Computed values

Q: What does r2SCAN+D4 give for Cd2SeTe (#160) (+1.5% biaxial strain in the (0001) plane)?
A: The calculated minimum direct band gap is 0.688 eV.